First-principles data

At the GGA-PBEsol level, Ca2RuIrGaSi in Pmm2 (+6.75% shear strain between [010] and [100]) shows a near-Fermi-level density of states (DOS, window half-width ≈ 0.2 eV) of 0.325 states/eV per atom, a ΔE vs. the undeformed cell of 21.73 meV per atom and a tangential stress of 5.088 GPa. At the HSE level, In$_2$SiO in #166 (remark: doubtful) shows a near-Fermi-level density of states (DOS, window half-width ≈ 0.2 eV) of 0.242 states/eV per atom. According to HSE, TaNb$_5$ in #65 (on the lattice of TaMo5) has a lowest optical phonon frequency at Γ (imaginary shown as negative) of 144.3 cm^-1. According to GGA-PBEsol, LuY4 in I4/m (on the lattice of LaY4) has a phonon resistivity ρ$_{ph}$ perpendicular to c at T = 300 K of 50.39 uOhm cm, a phonon-limited electrical resistivity ρ$_c$ at 300 K of 40.07 uOhm cm, an e-ph coupling constant of 0.525 and an electron mean free path at 300 K of 2.759 nm.